{"compound": "RuCu2Al6", "space_group": "P-3m1", "system": "neutral Cu vacancy, 36-atom cell, from the pure elements", "method": "PBEsol", "ΔE_f [eV]": 0.96}
{"compound": "GaAl2", "space_group": "C2/m", "system": "(100) surface plane, film thickness 21.0 Å", "method": "LDA", "work function [eV]": 4.11}
{"compound": "ordered Al0.5Ga0.5N", "space_group": "P3m1", "system": "(11-20) surface plane, film thickness 6.3 Å", "method": "PBEsol", "ionisation energy [eV]": 5.91}
{"compound": "Sr3CaPd4In2", "space_group": "P1", "method": "r²SCAN", "DOS near E_F (about ±0.4 eV) [states/eV per atom]": 0.428, "ΔE_mix vs. C2/c Sr2Pd2In and C2/c Ca2Pd2In [meV atom⁻¹]": 5.730}
{"compound": "LiFe6Si2Ge2", "space_group": "R3m", "method": "PW91", "magnetic moment per atom [μ_B/atom]": 0.81}
{"compound": "zinc blende GaBi", "system": "(110) surface plane, film thickness 9.0 Å", "method": "PBE", "remark": "doubtful: it includes the strain energy of another functional's geometry", "γ_surf [J m-2]": 0.31}
{"compound": "FeNiB2", "space_group": "P21/m", "system": "(010) surface plane, film thickness 7.5 Å", "method": "PBEsol", "remark": "doubtful", "ionisation energy [eV]": 5.35}
{"compound": "MgScGe2", "space_group": "Amm2", "system": "(010) surface, 8.1 Å film", "method": "WC", "DOS near E_F (about ±0.2 eV) [states/eV per atom]": 0.564}
{"compound": "ordered Ge0.5Si0.5O2", "space_group": "C2221", "system": "Al atom occupying a Ge lattice site, site fraction 1/4", "method": "PBEsol", "total spin moment m_s of the cell [μ_B]": 1, "maximum spin magnetic moment on a single atom [μ_B]": 0.141}
{"compound": "LaCoSi", "space_group": "P4/nmm", "system": "(100) surface plane, film thickness 10.1 Å", "method": "LDA", "magnetic moment per atom [μ_B/atom]": 0.00}
{"compound": "ordered Ba0.5Sr0.5F2", "space_group": "R-3m", "system": "neutral vacant F site (4-fold site), 24-atom supercell, referenced to the pure elements", "method": "SevenNet-l3i5+D3(BJ) (machine-learned potential)", "ΔE_f [eV]": 6.21}
{"compound": "ZrTiN2", "space_group": "P-6m2", "method": "PBE", "DOS near E_F (about ±0.4 eV) [states/eV per atom]": 0.295}
{"compound": "TiGeO4", "space_group": "Cmmm", "method": "revPBE", "remark": "doubtful: it includes the strain energy of another functional's geometry", "ΔH_f [eV atom⁻¹]": -2.10}
{"compound": "ordered Zr0.2Ti0.8N", "space_group": "C2/m", "system": "(100) surface plane, film thickness 17.5 Å", "method": "BLYP", "remark": "doubtful: it includes the strain energy of another functional's geometry", "γ_surf [J m-2]": 2.23}
{"compound": "Sr3GaP3", "space_group": "Cmce", "system": "neutral vacant Sr site (7-fold site), 28-atom supercell, referenced to the pure elements", "method": "PBEsol", "ΔE_f [eV]": 4.52}
{"compound": "Pd2Ni2SiGe3", "space_group": "Pm", "system": "Al atom occupying a Si lattice site, site fraction 1/4", "method": "r²SCAN", "substitution energy [eV]": -0.46}